{"formula": "D019 Co3Mo", "xc": "mBEEF", "DOS near EF (about ±0.2 eV) [states/eV per atom]": 0.677, "spin polarization P close to the Fermi level [%]": 23.50, "largest local magnetic moment (spin contribution) [μ_B]": 0.690}